Computed values

Compound & Symmetry & Case & Theory & Calculated band gap [eV] \\
\hline
vanadium tetraphosphide (VP$_4$) & C2/m & (001) facet, d$_{slab}$ = 19.5 Å & r²SCAN & 0.0 \\
RhCo & P2/m & (001) facet, d$_{slab}$ = 18.9 Å & LDA & 0.0 \\
ordered Ba$_{0.8}$Ca$_{0.2}$Te & R$\bar{3}$m & (11$\bar{2}$0) facet, d$_{slab}$ = 9.6 Å & HISS & 2.5 \\
TiGeO$_4$ & C2/m & (100) facet, d$_{slab}$ = 9.3 Å & GGA-PBEsol & 2.1 \\